Simulation summary

[r2SCAN+D3(BJ)] C₁₆H₂₂S₈ [P-1, no. 2] (remark: doubtful): total (electronic + ionic) dielectric constant = 4.0
[r2SCAN meta-GGA] HfSiO₄ [F-43m, no. 216], +2.4% [110] uniaxial strain, lateral dimensions fixed: total (electronic + ionic) dielectric constant = 3.8; vs experiment: unstrained HfSiO4 (amorphous): static permittivity 11
[DFT (PBEsol)] TiSSe [I2₁2₁2₁, no. 24], +2% [010] uniaxial strain, lateral dimensions fixed: total (electronic + ionic) dielectric constant = 12.2
[DFT (PBEsol)] Zr5SnN8 [F-43m] (remark: doubtful): total (electronic + ionic) dielectric constant = 75.0
[DFT (PBEsol)] delafossite CuInO2 [R-3m], -1.5% uniaxial strain along [1-100] (remark: doubtful): total (electronic + ionic) dielectric constant = 8.7
[DFT (PBEsol)] CdSbSe₂Cl [C2/m, no. 12] (remark: doubtful): total (electronic + ionic) dielectric constant = 37.0
[DFT (PBEsol)] Ga₂AlPAs₂ [Imm2, no. 44], -1% biaxial strain parallel to (010) (remark: doubtful): total (electronic + ionic) dielectric constant = 13.3
[DFT (PBEsol)] GaAlPAs [Pmm2], -3% biaxial strain in the (001) plane, other dimensions held: total (electronic + ionic) dielectric constant = 11.8
[DFT (PBEsol)] NaGaCl₃Br [P1, no. 1]: total (electronic + ionic) dielectric constant = 7.0
[DFT (PBEsol)] Cs₃KAg₂P₂ [Pm, no. 6] (remark: doubtful): total (electronic + ionic) dielectric constant = 13.3
[DFT (PBEsol)] ZnAl₂SnN₄ [Pm, no. 6] (remark: doubtful): total (electronic + ionic) dielectric constant = 10.7
[r2SCAN+D3(BJ)] K₂NaNF₆ [Fm-3m, no. 225]: total (electronic + ionic) dielectric constant = 22.1
[DFT (PBEsol)] NaScS2 [R-3m], -3% uniaxial strain along [11-20]: total (electronic + ionic) dielectric constant = 15.3
[DFT (PBEsol)] rutile SnO2 [P42/mnm] (remark: doubtful): total (electronic + ionic) dielectric constant = 12.3; vs experiment: static permittivity 14 (cassiterite, natural mineral grains)
[DFT (PBEsol)] LiBa₂O₆Br [Fm-3m, no. 225] (remark: doubtful): total (electronic + ionic) dielectric constant = 24.0
[r2SCAN+D3(BJ)] C₁₆H₂₂Se₈ [P-1, no. 2] (remark: doubtful): total (electronic + ionic) dielectric constant = 4.6